Mg2SeTe [P3m1] (at p = 1.5 GPa) was studied in r²SCAN, where its lowest optical phonon at the zone centre (negative if imaginary) equals 48.34 cm⁻¹, its mean lattice thermal conductivity at 300 K equals 11.13 W/(m K), its lattice thermal conductivity across the c axis at 300 K equals 11.94 W/(m K), its lattice thermal conductivity along the c axis at 300 K equals 9.513 W/(m K) and its mean lattice thermal conductivity at 300 K with a single isotope of each element equals 11.74 W/(m K).
Within r²SCAN, Hg2SnGeAs4 [I-42m] is found to have a lowest optical phonon at the zone centre (negative if imaginary) of 13.47 cm⁻¹.